Calculated properties

crystal & symmetry & system & functional & result & measured \\
\hline
AgBiTe2 & P6_3mc & treated as non-magnetic & r2SCAN+rVV10 & density 7.33 g/cm^3; crystal binding energy relative to isolated atoms 2.85 eV/atom & AgBiTe2 (phase not stated): density 8.14 g/cm³ (X-ray density) \\
AlMnY & Imma & - & r2SCAN+rVV10 & volume per atom 19.9 Å3/atom & - \\